Within GGA-PBE, Cu on Cu(100) at +2% strain, at 560 K and 10 ML/s is found to have a terrace barrier of 0.589 eV and a descent barrier of 0.601 eV.

Within GGA-PBE, Pd grown at 350 K and 0.02 ML/s on Pd(100) under a strain of +2% is found to have a terrace barrier of 0.750 eV and a descent barrier of 0.844 eV.

Within GGA-PBE, Rh(100) exposed to Pd at a flux of 7 ML/s at 600 K is found to have a terrace barrier of 0.725 eV.

Within VASP (PBE), Au/Pd(100) (ε = +2%, T = 330 K, F = 0.3 ML/s) is found to have a terrace barrier of 0.644 eV, a descent barrier of 0.518 eV, a log10 of the islands per cm² of 13.02, a seed left bare at 1 ML of 5.57 % and an atoms swapped into the seed of 0.1 %.